Ge3 Se2 Sn1 Te2 (Pm) | PBEsol0 | theoretical VBM–CBM gap: 1.5 eV
Ga1 Te1, sheet, 2L, θ = 0°, Te-over-hollow registry | HSEsol | theoretical VBM–CBM gap: 1.4 eV
Pt1 Se1 Te1, sheet, 2L, parallel orientation, Te eclipsing Te | DFT (PBE) (remark: doubtful) | E_vac − EF: 5.2 eV
As4 Mo2 Nb1 Ta1 (P-1), 2/2 SL | TPSS (remark: doubtful: it includes the strain energy of another functional's geometry) | E_form: -0.4 eV atom⁻¹
Hg2SeS (P3m1) | MACE-MPA-0 (machine-learned potential) | E_form: -0.2 eV atom⁻¹
As1 In1 Li2 (P4/mmm) | DFT (PBEsol) | mean atomic volume: 17 Å³/atom
Co2 Ge1 Ni1 Pd1 Si3 (Pm), 1/1 SL | PW91 | electronic density of states near the Fermi level (within about 0.4 eV): 0.332 states/eV per atom
S1 Se1 V1, sheet, 2L, θ = 180°, Se atop Se | DFT-LDA | magnetic moment: 0.0 μB/atom
Te2 W1, sheet, parallel-stacked bilayer, Te on top of W | rev-vdW-DF2 (remark: doubtful) | interlayer binding energy of the bilayer: 0.353 J/m2
PtSe2, sheet, two layers, turned 180°, Se over a deeper Se | PBE+D3(BJ) (remark: doubtful) | conduction band minimum below the vacuum level: 4.5 eV
Al2 As1 Ga2 P3 (Pm), 2/2 SL | mBJ | electron effective mass m*: 0.37 mₑ
Na2TaNbO6 (R3) | r2SCAN meta-GGA | electron effective mass m*: 0.75 mₑ
C1 Si3 Sn2 (Cm) | WC (remark: doubtful: it includes the strain energy of another functional's geometry) | E_form: 0.3 eV atom⁻¹
Cd1 Sc2 Se4, sheet, bilayer, 180° twist, Se on top of Sc | DFT (PBE) (remark: doubtful) | valence band maximum below the vacuum level: 5.2 eV
Lu1 O3 Y1 (P-3m1), 2/2 SL | mBJ | harmonic average of the effective mass of holes over crystal directions: 1.138 mₑ
P2 Pb1 Sn1 (P2/m), 1/1 SL | DFT-LDA | electronic density of states near the Fermi level (within about 0.4 eV): 0.185 states/eV per atom
F4 Mg1 Sr1 (P4/mmm) | DFT-LDA | electron effective mass m*: 0.51 mₑ
ordered CaTe0.5Se0.5 (P4/nmm), 4/4 SL | HSE06@PBE | theoretical VBM–CBM gap: 2.3 eV
ordered Si0.5Ge0.5O2 (F-43m), 1/1 SL | r2SCAN meta-GGA (remark: doubtful) | harmonic average of the effective mass of holes over crystal directions: 1.721 mₑ
Li3 P1 S2 Se2 (Fmm2), 1/1 SL | PET-OMAD-S (machine-learned potential) | Hill-averaged shear modulus GH: 9.40 GPa | VRH Young's modulus: 25.65 GPa | highest zone-center phonon frequency of the computed cell: 514.4 cm-1 | νH: 0.364 | longitudinal wave velocity of the polycrystalline aggregate: 4.000 km/s | aggregate shear-wave velocity VS: 1.851 km/s
Hg1 S1 Te1 Zn1 (P3m1) | DFT (PBEsol) | E_form: -0.3 eV atom⁻¹
GeC, sheet, two layers, turned 180°, C over a hollow | rev-vdW-DF2 | lattice parameter along the a axis: 3.230 Å | average distance from each atom to its closest neighbor: 1.865 Å | distance between the outermost atomic planes: 3.613 Å | centre-to-centre interlayer spacing: 3.588 Å
Se2 Ti1, sheet, 2L, parallel orientation, Se eclipsing Se | DFT-LDA | theoretical VBM–CBM gap: 0.0 eV
In1 S1, sheet, parallel-stacked bilayer, S on top of In | PBE+D3(BJ) | conduction band minimum below the vacuum level: 4.7 eV